DFT results

crystal	symmetry	functional	calculated E<sub>g</sub> [eV]
Sc<sub>2</sub>CoAgSn<sub>2</sub> intermetallic	Pmc2<sub>1</sub>	r2SCAN+rVV10	0.00
Zn<sub>2</sub>V<sub>2</sub>O<sub>7</sub> (zinc pyrovanadate)	P-1	HSE06	3.67